| crystal | symmetry | case | theory | remark | total magnetic moment per atom [μB/atom] | measured |
|---|---|---|---|---|---|---|
| RhFeHf<sub>2</sub> | P4/mmm | - | r2SCAN+rVV10 | - | 0.20 | - |
| AgNi2VS4 | P-42m | -1.2% uniaxial strain along [110] | HSE06 | - | 0.25 | - |
| Co<sub>4</sub>Fe<sub>3</sub>Ge | P4/mmm | at 8 gigapascals | TASK | - | 1.99 | - |
| Eu<sub>4</sub>SeTe<sub>3</sub> | R-3m | - | HSE06 | - | 3.50 | - |
| AlNi<sub>2</sub>Pd | P4/mmm | at 2.5 gigapascals | LDA | - | 0.06 | - |
| paramontroseite VO2 | Pnma | -1% biaxial strain in the (001) plane | LDA | - | 0.33 | - |
| manganese aluminum | Pm-3m | (111)-plane biaxial strain: -1% | HSE06 | - | 1.84 | - |
| MoNiO<sub>3</sub> | R-3 | (0001)-plane biaxial strain: +1% | r2SCAN+rVV10 | - | 0.20 | - |
| Pt<sub>2</sub>RuV | P4/mmm | - | rev-vdW-DF2+SOC | - | 0.06 | - |
| Al<sub>4</sub>MnTi<sub>3</sub>Y<sub>2</sub>C<sub>2</sub> | Fmmm | - | PBEsol | not the ground state | 0.13 | - |
| Pd<sub>2</sub>RuCoSi<sub>2</sub> | P-4m2 | - | HSE12s | - | 0.45 | - |
| GaCo<sub>4</sub>Lu | F-43m | - | HSE06 | - | 1.20 | - |
| CuZn<sub>2</sub>Au<sub>3</sub>Ni<sub>6</sub> | C2/m | - | r2SCAN | - | 0.23 | - |
| Na2MoBr6 | R-3 | -1.5% uniaxial strain along [11-20] | HSE06 | - | 0.22 | - |
| Ni<sub>3</sub>Rh<sub>2</sub> | Immm | (100)-plane biaxial strain: -1.5% | r2SCAN+rVV10 | - | 0.90 | - |
| MnPt5 | P2/m | - | vdW-DF-cx | - | 0.77 | - |
| WMo<sub>3</sub>O<sub>8</sub> | Pm-3m | - | LDA | doubtful: a missing or small moment may come from starting with too little spin, or none | 0.45 | - |
| L21 GaMnCo<sub>2</sub> | - | (111)-plane biaxial strain: -2% | vdW-DF-cx | - | 1.02 | unstrained GaMnCo2 (cubic Heusler, Fm-3m): saturation moment per atom 1.01 μB |
| ilmenite-type MnZnO<sub>3</sub> | - | - | DSH | - | 0.60 | - |
| GaInMn<sub>6</sub>C<sub>2</sub> | Fm-3m | - | PBEsol | - | 0.81 | - |
| TiLiTe<sub>2</sub> | P-3m1 | at the lattice parameters of LiScTe<sub>2</sub> | GAM | - | 0.25 | - |
| Mn<sub>2</sub>SrBa<sub>2</sub>O<sub>8</sub> | R-3m | (0001)-plane biaxial strain: -0.75% | r2SCAN | - | 0.31 | - |
| CuSc<sub>6</sub>P<sub>2</sub> | P-62m | - | N12 | - | 0.00 | - |
| MgMnCo2 | P4/mmm | -0.75% biaxial strain in the (001) plane | TM | - | 0.86 | - |